Computed values

Cu2AlInO4 (P3m1), 1 + 1 superlattice by MACE-MPA-0 (machine-learned potential) -> elastic constant C44 3.52 GPa
Fe2CuNi (P4/mmm) by EAM (force field) -> elastic constant C44 86.92 GPa, highest zone-centre vibration of the computed cell 287.0 cm⁻¹
YLuO3 (P-3m1), 2 + 2 superlattice by MACE-MPA-0 (machine-learned potential) -> elastic constant C44 87.33 GPa, Poisson's ratio (Hill average) 0.347, longitudinal speed of sound in a polycrystal 5.404 km/s, transverse speed of sound in a polycrystal 2.614 km/s, elastic Debye temperature 369.5 K
Fe2Co2NiPd (P3m1), 1 + 1 superlattice by EAM (force field) -> elastic constant C44 47.32 GPa
AlBNAs (P3m1) by MACE-MPA-0 (machine-learned potential) -> elastic constant C44 58.86 GPa, highest zone-centre vibration of the computed cell 645.8 cm⁻¹
3R-MoSSe (R3m) by PET-OMat-S+D3(BJ) (machine-learned potential) -> elastic constant C44 15.26 GPa, Poisson's ratio (Hill average) 0.250
WS2 (P6_3/mmc) by LDA -> elastic constant C44 21.07 GPa, Poisson's ratio (Hill average) 0.194
PtAg4 (R-3m) by EAM (force field) -> elastic constant C44 29.90 GPa, highest zone-centre vibration of the computed cell 169.4 cm⁻¹, Poisson's ratio (Hill average) 0.358, longitudinal speed of sound in a polycrystal 3.682 km/s, transverse speed of sound in a polycrystal 1.733 km/s, elastic Debye temperature 229.1 K